Calculated properties

AsSbSeTe₂, nanosheet
functional: DFT-PBE
ionization energy: 4.9 eV

tetragonal FeCoPtNi₅ (P4/mmm), +1.2% uniaxial deformation along [110]
functional: DFT-PBE
lattice constant a: 3.624 Å
lattice constant c: 7.147 Å
density: 10.67 g/cm³
mean distance to the nearest neighbour: 2.511 Å
shortest distance from Ni to its first shell of neighbours: 2.499 Å
longest distance from Ni to its first shell of neighbours: 2.591 Å

trigonal GaAlPAs (P3m1), ε_biax = -0.5% in the (0001) plane
functional: DFT-PBEsol
remark: doubtful
mean electronic relative permittivity: 10.40
long-wavelength refractive index (mean over directions): 3.224

trigonal LiCrPBr (P3m1), ε_biax = +3% in the (0001) plane
functional: DFT-PBEsol
remark: doubtful
longest distance from Li to its first shell of neighbours: 2.783 Å

orthorhombic PtAgRhAl (Pmmm)
functional: PET-OMat-S (machine-learned potential)
formation energy: -0.4 eV/atom

rhombohedral ScBi₂FeO₆ (R3)
functional: DFT-r2SCAN
net magnetic moment: 0.5 μB/atom

tetragonal ThPt₂Ge₂ (P4/nmm), ε_biax = +2% in the (001) plane
functional: DFT-r2SCAN
remark: doubtful
energy relative to the unstrained cell: 7.680 meV/atom

MnP-type NiSi (Pnma), ε_biax = +2.4% in the (100) plane, all other strains zero
functional: DFT-PBE
calculated band gap: 0.0 eV
expt.: unstrained NiSi (Pnma): band gap 0 eV (metallic, no gap)

NbSnS3Se (P3m1)
functional: r2SCAN+rVV10
volume: 22 Å³/atom

monoclinic RuCu (C2/m), lattice fixed to that of NiCu
functional: DFT (LDA)
density of states within about 0.2 eV of the Fermi level: 0.727 states/eV per atom
mean Fermi velocity: 3.610 10⁵ m/s

tetragonal Au₃Cu₂Ag₃ (P4̄m2), ε_biax = +1.5% in the (001) plane
functional: DFT-PBE
lattice constant a: 4.100 Å
lattice constant c: 7.901 Å
density: 13.02 g/cm³
mean distance to the nearest neighbour: 2.843 Å
shortest distance from Cu to its first shell of neighbours: 2.839 Å
longest distance from Cu to its first shell of neighbours: 2.899 Å

orthorhombic PtCo₃Si₄ (Amm2)
functional: MACE-MPA-0 (machine-learned potential)
lowest optical phonon at the zone centre (negative if imaginary): 92.87 cm⁻¹

tetragonal NbSnC₂ (P4̄m2)
functional: DFT-PBEsol
lowest optical phonon at the zone centre (negative if imaginary): 118.2 cm⁻¹

Ta5SiC6 (P31m)
functional: DFT-PBEsol
formation energy: -0.2 eV/atom

Co2Ni2Al3 (R-3m), +2.4% biaxial strain in the (0001) plane, other dimensions held
functional: MEAM (force field)
energy relative to the unstrained cell: 13.13 meV/atom
mean in-plane stress, positive in tension: 6.419 GPa

GeSiO4 (P2/c)
functional: DFT-r2SCAN
hole mass (harmonic mean over directions): 1.105 m_e